compound; case; method; remark; result
Rh(100) with one top-layer Rh atom replaced by Ta; -; r²SCAN+rVV10 on rescaled rev-vdW-DF2 geometries; the same calculation in rev-vdW-DF2 missed its lab check on pure metals; "E_sub (Ta replacing Rh, solid Ta and Rh as references) -1.53 eV; ΔE_seg (this site minus the equivalent site at 3.7 Å depth) 0.42 eV"
Cl in place of one Si atom in the top plane of the Si/Ti-terminated C54-TiSi2(131) surface; axes a < b < c, Cl relaxes off the site; rev-vdW-DF2; this method missed its lab check on pure metals; "E_f(Cl_Si) vs. HCl(g) − 0.5 H2(g) and solid Si -1.62 eV; ΔE_seg (this site minus the equivalent site at 4.6 Å depth) -3.17 eV"
As in place of one Mo atom 1.7 Å below the Si-terminated hexagonal MoSi2(10-11) surface; As relaxes off the site; RPBE on rescaled rev-vdW-DF2 geometries; "the same calculation in rev-vdW-DF2 missed its lab check on pure metals; metastable, as the impurity lies lower away from the site"; "substitution energy E_sub with AsH3 gas minus 3/2 H2 as the As reservoir and solid Mo as the Mo reservoir 1.51 eV; ΔE_seg (this site minus the equivalent site at 4.6 Å depth) -2.85 eV"
N in place of one Al atom in the top plane of the Al/Ru-terminated RuAl(110) surface; N relaxes off the site; rev-vdW-DF2; "this method missed its lab check on pure metals; metastable, as the impurity lies lower away from the site"; "substitution energy E_sub with NH3 gas minus 3/2 H2 as the N reservoir and solid Al as the Al reservoir 3.10 eV; ΔE_seg (this site minus the equivalent site at 4.2 Å depth) -1.31 eV"
Sb in place of one Mo atom 4.4 Å below the Mo(110) surface; -; r²SCAN+rVV10 on rescaled rev-vdW-DF2 geometries; the same calculation in rev-vdW-DF2 missed its lab check on pure metals; substitution energy E_sub with SbH3 gas minus 3/2 H2 as the Sb reservoir and solid Mo as the Mo reservoir -0.69 eV
B substituting for one Ir atom at a depth of 4.4 Å in Ir(111); B relaxes off the site; r²SCAN+rVV10 on rescaled rev-vdW-DF2 geometries; the same calculation in rev-vdW-DF2 missed its lab check on pure metals; substitution energy E_sub with BH3 gas minus 3/2 H2 as the B reservoir and solid Ir as the Ir reservoir 0.71 eV
Al/Sc-terminated Al3Sc(111) with one Sc atom 2.6 Å below the surface replaced by Rh; -; RPBE on rescaled rev-vdW-DF2 geometries; the same calculation in rev-vdW-DF2 missed its lab check on pure metals; "E_sub (Rh replacing Sc, solid Rh and Sc as references) 0.24 eV; ΔE_seg (this site minus the equivalent site at 4.9 Å depth) -0.56 eV"
Co/Si-terminated CoSi(100) with one Si atom 3.0 Å below the surface replaced by Ag; -; BEEF-vdW on rescaled rev-vdW-DF2 geometries; "the same calculation in rev-vdW-DF2 missed its lab check on pure metals; the clean slab may be magnetic"; E_sub (Ag replacing Si, solid Ag and Si as references) 3.22 eV